PBE against the same structure run on tetragonal SrTa2O6 (strontium metatantalate) (P4/mmm), compare: structure finished: PBE energy relative to the lower-energy structure reported in the trial = 23 meV/atom
PBE against the same structure run on rhombohedral Tb3ScS6 (R3), compare: structure finished: PBE energy relative to the lower-energy structure reported in the trial = 37 meV/atom
PBE against the same structure run on ZrCuZn (Imma), compare: structure finished: PBE energy relative to the lower-energy structure reported in the trial = 50 meV/atom
PBE against the same structure run on LuOCl (P4/nmm), compare: structure finished: PBE energy relative to the lower-energy structure reported in the trial = 82 meV/atom
PBE against the same structure run on YIr2Si2 (P4/nmm), compare: structure finished: PBE energy relative to the lower-energy structure reported in the trial = 23 meV/atom
PBE against the same structure run on quartz-type boron phosphate, compare: structure finished: PBE energy relative to the lower-energy structure reported in the trial = 41 meV/atom
PBE against the same structure run on hexagonal germanium dioxide, compare: structure finished: PBE energy relative to the lower-energy structure reported in the trial = -4 meV/atom
PBE against the same structure run on orthorhombic Na2ZnO2 (Ibam), compare: structure finished: PBE energy relative to the lower-energy structure reported in the trial = 22 meV/atom
PBE against the same structure run on alpha-platinum dioxide (P-3m1), compare: structure finished: PBE energy relative to the lower-energy structure reported in the trial = 1 meV/atom
PBE against the same structure run on Sr2LuSbO6 (Fm-3m), compare: structure finished: PBE energy relative to the lower-energy structure reported in the trial = 42 meV/atom
PBE against the same structure run on KAl(SO4)2 (P-3m1), compare: structure finished: PBE energy relative to the lower-energy structure reported in the trial = 29 meV/atom
PBE against the same structure run on cubic Na2CrO4 (sodium chromate) (Fd-3m), compare: structure finished: PBE energy relative to the lower-energy structure reported in the trial = 46 meV/atom
PBE against the same structure run on trigonal CaBe2N2 (P-3m1), compare: structure finished: PBE energy relative to the lower-energy structure reported in the trial = 86 meV/atom